DFT results

Ag3SeF2 (Immm), (010) surface, 10.3 Å film | DFT (r2SCAN) | WF 5.26 eV
Ti4Fe (I4/m), (101) surface, 11.0 Å film | DFT (r2SCAN) | WF 3.24 eV
orthorhombic WSi2C3(100) surface (Imm2), d_slab = 7.6 Å | DFT-PBEsol | WF 4.80 eV
hexagonal Sc3PtGa2Al3(10-10) surface (P-62m), d_slab = 17.3 Å | DFT (r2SCAN) | WF 3.76 eV
monoclinic CaAg2ZnF8(010) surface (C2/m), d_slab = 10.3 Å | r²SCAN+SOC | WF 7.31 eV
BaCaZn, (100) film, about 14 Å thick (on the ordered crystal's own axes) | DFT-PBEsol | WF 2.80 eV
orthorhombic MoRu2Ni(100) surface (Imm2), d_slab = 6.8 Å | hybrid DFT (HSE06) | WF 4.40 eV
LaIrAs2, (11-20)-oriented film, ~10 Å thick, indexed on the ordered crystal's axes, outermost La replaced by Y | DFT-PBEsol | WF 4.17 eV
Pd13Si2 (P-1), (100) surface, 9.7 Å film | hybrid DFT (HSE06) | WF 4.61 eV
rhombohedral AuAg4(10-11) surface (R-3m), d_slab = 7.4 Å | DFT-PBEsol | WF 4.46 eV
SrCuSn2, (001)-oriented film, ≈9-Å-thick layer | DFT-PBEsol | WF 3.95 eV
monoclinic La3Co2Ga3(010) surface (C2/m), d_slab = 4.4 Å | hybrid DFT (HSE06) | WF 2.59 eV